| formula | case | method | remark | ¹¹⁵In quadrupole coupling C_Q (eQV_zz/h) [MHz] |
|---|---|---|---|---|
| amorphous InGaZnO4 cooled from the melt at 270 K/ps | In atom (bonded to 5 O; 2.19 Å from the defect) at an O vacancy (charge +2; the missing O was bonded to 1 In, 2 Ga and 1 Zn; nearest metals Ga at 2.1 Å, In at 2.2 Å, Ga at 2.3 Å, Zn at 2.4 Å and Ga at 3.6 Å) | HSE06 on r2SCAN geometries | such values missed their lab check, which had only other elements; a learned potential made the glass | -267 |